- Al (Im-3m): DFT-PBEsol density 2.701 g/cm³, average nearest-neighbour interatomic distance 2.783 angstrom, length of lattice vector a 3.213 angstrom, min. NN distance for Al 2.783 angstrom; vs experiment: Al (phase not stated): density 2.7 g/cm³ (4.2 K, 99.7% purity)
- SnSi4Ge5 (I-4m2), [110] axis strained uniaxially by -1%: DFT (LDA) E(ε) − E(0) 0.729 meV per atom, σ (uniaxial, tension positive) -1.065 GPa
- AlGa7P8 (P-6m2): PBE+D3(BJ) density 3.365 g/cm³, average nearest-neighbour interatomic distance 2.250 angstrom, length of lattice vector a 7.800 angstrom, c-axis length 7.144 angstrom, mean bond length between the Ga site and its 3 nearest neighbours 2.251 angstrom
- PtCu2Al3 (P4/mmm): DFT-PBEsol density of states N(E) averaged over approximately E_F ± 0.2 eV 0.265 states/eV per atom